Computed values

A pair of substitutional ruthenium (replacing copper) and interstitial carbon atoms in cubic Cu (space group Fm-3m) (108-site supercell, 1.84 Å apart, sharing 4 host neighbours, C beside 5 Cu) was studied in PBEsol on rescaled r2SCAN geometries (remark: not checked against measurements), where its binding energy (positive for attraction) equals 1.007 eV.